Calculated properties

Stillinger-Weber (force field) gives ordered Hg0.2Zn0.8S0.4Se0.6 (space group R3m) ((10-10) biaxial strain, ε = -0.8%) an elastic strain energy of 1.073 meV per atom and a ⟨σ∥⟩ (tension positive) of -0.944 GPa.

MACE-MPA-0 (machine-learned potential) predicts that Pb4MnSe2Te3 (space group I4mm) ((001) biaxial strain, ε = -1.2%) (remark: not the ground state) has an elastic strain energy of 2.943 meV per atom and a ⟨σ∥⟩ (tension positive) of -1.284 GPa.

GFN1-xTB (tight binding) predicts that the Nb-Ru compound Nb7Ru (space group Im-3m) (+3% [001] uniaxial strain) has an elastic strain energy of 5.688 meV per atom and a uniaxial tensile stress (negative in compression) of 3.190 GPa.

PBEsol gives the Mg-Pd-Al compound MgPd5Al4 (space group P4/mmm) ((100) biaxial strain, ε = -1%) (remark: doubtful) an elastic strain energy of 1.180 meV per atom.

r2SCAN+D3(BJ) predicts that Ga3AlSe3S (space group P3m1) (+0.75% biaxial strain in the (0001) plane) has an elastic strain energy of 1.032 meV per atom and a ⟨σ∥⟩ (tension positive) of 0.949 GPa.

PBEsol gives the W-Mo compound W4Mo3 (space group I4/mmm) (-1% [110] uniaxial strain) an elastic strain energy of 1.992 meV per atom and a uniaxial tensile stress (negative in compression) of -3.859 GPa.

r2SCAN gives Sr2AgAuBi2 (space group P-4m2) (-2% uniaxial strain along [100]) an elastic strain energy of 1.871 meV per atom and a uniaxial tensile stress (negative in compression) of -1.002 GPa.

MACE-MPA-0 (machine-learned potential) gives the Y-Pd-In compound Y6PdIn2 (space group P-62m) (sheared by +1.2% between the [1-100] and [11-20] axes) an elastic strain energy of 0.237 meV per atom and a shear stress of 0.224 GPa.